| Crystal | System | Method | Remark | Energy of mixing from CuO and CuS as such sheets [meV/atom] |
|---|---|---|---|---|
| Cu₄SO₃ | freestanding sheet | DFT (PBE) | doubtful: it includes the strain energy of another functional's geometry | 61.59 |
| Cu₂SO | freestanding sheet | DFT (PBE) | doubtful: it includes the strain energy of another functional's geometry | 156.0 |